Simulation summary

At the r²SCAN level, a silicon-on-carbon antisite adjacent to titanium at the silicon position in 4H-SiC [P6_3mc] (4H polytype, charge 0, C3v symmetry, atom: the defect's Si, with 3 Si and 1 Ti as neighbours) shows an on-site IFC along the stiffest principal axis (rest of the lattice fixed) of 23.2 eV/Å², an on-site force constant along the intermediate principal axis (all other atoms fixed) of 23.0 eV/Å² and a lowest eigenvalue of the single-atom Hessian (all other atoms frozen) of 22.8 eV/Å².
At the GGA-PBEsol level, amorphous-phase Co20Si80 (melt-quenched, begun with parallel moments) (remark: not fully relaxed; a learned potential made the glass) shows a mass density of 3.93 g/cm3.
At the G0W0@ωB97X-D3(BJ)//ωB97X-D3(BJ) level, gaseous Ir(acac)3 (name: tris(acetylacetonato)iridium) (remark: not checked against measurements) shows a vertical ionization energy from occupied level 13 (counted from the HOMO, degenerate levels as one) of 13.8 eV, a vertical ionization energy from occupied level 14 (counted from the HOMO, degenerate levels as one) of 14.0 eV, a vertical ionization energy from occupied level 15 (counted from the HOMO, degenerate levels as one) of 14.1 eV, a vertical ionization energy from occupied level 16 (counted from the HOMO, degenerate levels as one) of 14.3 eV, a vertical ionization energy from occupied level 17 (counted from the HOMO, degenerate levels as one) of 14.7 eV and a vertical ionization energy from occupied level 18 (counted from the HOMO, degenerate levels as one) of 15.0 eV.
According to optB88-vdW//rev-vdW-DF2, Al(C2H5)2Cl(ads) → Al(C2H5)2(ads) + Cl(ads) on RuAl(110) with mixed Al/Ru termination (remark: this method puts whole depositions too far uphill) has a ΔE of reaction with adsorbates at infinite separation of 0.17 eV.
According to G0W0@ωB97X-D3(BJ)//ωB97X-D3(BJ), gaseous BMe2(NiPr2) (name: (diisopropylamino)dimethylborane) has a vertical ionization energy from occupied level 1 (counted from the HOMO, degenerate levels as one) of 9.0 eV, a vertical ionization energy from occupied level 2 (counted from the HOMO, degenerate levels as one) of 10.6 eV, a vertical ionization energy from occupied level 3 (counted from the HOMO, degenerate levels as one) of 11.3 eV, a vertical ionization energy from occupied level 4 (counted from the HOMO, degenerate levels as one) of 11.8 eV, a vertical ionization energy from occupied level 5 (counted from the HOMO, degenerate levels as one) of 12.2 eV and a vertical ionization energy from occupied level 6 (counted from the HOMO, degenerate levels as one) of 12.4 eV.
According to B3LYP-D4/C-PCM with no outer waters, [WO2(C3H3O4)2(OH)]− in water (distorted octahedral, singlet, ligand bound by 3 carboxyl O, protonated at carboxyl O ×2; ligand, in any protonation state: malonate) has a distance from the most positive H to its bonded O atom of 0.979 Å, a vibrational zero-point energy of 400.7 kJ mol⁻¹ and a CN_W of 6.
At the GGA-PBEsol level, polar orthorhombic (Pca21) ZrO2 with uncompensated vacancies on 3.12% of the O sites ((111) film at +2% biaxial strain, Zr32O62 cell, uniform polarization reversal through the tetragonal structure) (remark: the same calculation in r2SCAN+rVV10 missed its lab check; real films switch at far lower fields) shows a homogeneous-switching coercive field from the path's steepest slope, forward of 9.8 MV/cm and an intrinsic coercive field from the maximum slope of the switching path, backward of 8.8 MV/cm.
According to GGA-PBEsol, a single Ti adatom at a square-microfacet (A-type) step on the Hf(0001) surface has an energy at the lower step edge relative to the terrace of -0.835 eV.
At the rev-vdW-DF2 with HSE06 band edges level, phosphorus at the oxygen position in ordered Hf0.5Zr0.5O2 [Cmmm] (on the 4g site with 1 Hf + 2 Zr neighbours at a mean 2.10 Å, with the pure elements as reservoirs) (remark: an unsure finite-size correction; not checked against measurements) shows a defect formation energy at mid-gap of 5.97 eV and a most stable charge state with the Fermi level at midgap of 5 e.
At the DD-r²SCAN level, C on O's site next to La on Hf's site in monoclinic HfO2 [P21/c] (on the O site with 3 Hf neighbours at a mean 2.08 Å, net spin 2 μB at charge +1 and 1 μB at charge 0, in a metastable form at charge 0) (remark: it has rearranged away from the named sites; one charge is never the lowest (negative U); the host also self-traps holes; such values missed their lab check) shows a PL FWHM (0 K, hole capture, initial charge 0) of 0.54 eV.
According to PBEsol on r²SCAN geometries, vacancy-mediated migration of osmium in tantalum nitride (TaN) [P-62m] (on Ta's site, paired with a vacancy of Ta) (remark: the same calculation in r2SCAN missed its lab check; may not be converged with the cell's size) has an Ea for diffusion at constant cv of 3.47 eV.
According to PBEsol on rescaled r²SCAN geometries, a suspended (0001)-oriented film, 1.16 nm in thickness, of Al3Ir intermetallic [P6_3/mmc] (9 atomic layers, both faces Al-terminated and cut 1.32 Å above the next Al/Ir layer) (remark: this method missed its lab check on elements' work functions) has a workfunction ϕ of 3.74 eV.
At the TASK on r²SCAN+rVV10 geometries level, 2H-MoS2 (P63/mmc) with Cl on 2.08% of the S sites (7.7×10²⁰ cm⁻³) (bulk layered crystal, periodic array of neutral dopants, at the undoped r2SCAN+rVV10 lattice, site symmetry m, no spin-orbit coupling) (remark: not checked against measurements; another form is close in energy, and other methods may prefer it) shows a spin magnetic moment per dopant atom of 1 μ_B, an atom-resolved magnetic moment M(Cl) of 0.07 μ_B and a magnetic moment on the nearest neighbors of Cl of 0.95 μ_B.
At the r²SCAN+rVV10 level, the band of the rock of CH3 bonded to Si (mixed with the antisymmetric Si-C stretch of CH3 bonded to Si; the lower in wavenumber of 2 such; one mode per cell) at the reacting site after the step O-H* + SiMe3(OEt) → O-SiMe2(OEt)* + CH4 on amorphous SiO2 with 4.1 OH/nm² (1.5 nm² cell) (remark: such values missed their lab check in r2SCAN+rVV10; one small patch, and a learned potential made the glass; the product may have lower forms) shows an ω_harm of 685 cm⁻¹ and a ν̃_harm with H replaced by ²H of 546 cm⁻¹.
At the r²SCAN level, an O atom (bonded to 2 Ga and 1 Zn at 1.82 to 2.09 Å) in amorphous In-Ga-Zn oxide (In:Ga:Zn = 2:1:3) (defect-free, quenched sample 7) (remark: such values missed their lab check; a learned potential made the glass) shows a ¹⁷O QCC (C_Q) of 5.49 MHz and an EFG tensor asymmetry of 0.73.
At the r²SCAN level, near-interface P_Si–H complex in HfO2/SiO2/Si0.75Ge0.25(001) with Si0.75Ge0.25 strained to Si (7.3 Å into the Si0.75Ge0.25 from interface 1, the upper (001) face of Si0.75Ge0.25 against SiO2) (remark: one site in one model; not checked against measurements) shows a dissociation energy for release of a free H atom, defect charge q = +1 in both initial and final states of 0.76 eV.